{"compound": "G-phase Ni16Ti6Ge7", "system": "neutral vacant Ge site (site 2 of 2), vs. pure elements, 29 atoms/cell", "method": "DFT-PBEsol", "formation enthalpy [eV]": 2.55}
{"compound": "Zn2MgO3", "space_group": "P3m1, No. 156", "system": "neutral H interstitial, vs. pure elements, 36 atoms/cell", "method": "DFT-r2SCAN", "formation enthalpy [eV]": 1.71}